SiC in P3m1, -0.75% biaxial strain in the (0001) plane by GGA-PBE → theoretical VBM–CBM gap 1.72 eV [measured: unstrained SiC (4H, P63mc): band gap = 3.26 eV (below 5 K)]
tetragonal Mg3Cd3Sb4 in P-42m, no. 111, P = 1.5 GPa by GGA-PBE → volume per atom 30.0 A^3/atom
monoclinic NaLiV2Se4 in P2/m, no. 10 by MACE-MPA-0 (machine-learned potential) → B_0 43 GPa
beta-CuCl, (0001) plane strained biaxially by +3%, remaining dimensions unchanged by LDA → theoretical VBM–CBM gap 0.94 eV [measured: unstrained CuCl (F-43m): band gap = 3.31 eV]